Computed values

Q: What does HSE give for the (100) surface of Ba3GeO (space group Pnma) (3.8 Å film)?
A: The electron affinity is 1.98 eV.

Task: estimate the GGA-PBEsol result for the (100) surface of Pb4S2SeTe (space group C2/m) (14.0 Å film).
Answer: electron affinity 4.29 eV